Simulation summary

A neutral C vacancy (site 3 of 3) in Ti8C5 [R-3m] (26-atom cell) was studied in DFT-PBEsol, where its mean outward shift of the defect site's first shell of neighbours equals 0.059 Å and its largest shift of a host atom equals 0.068 Å.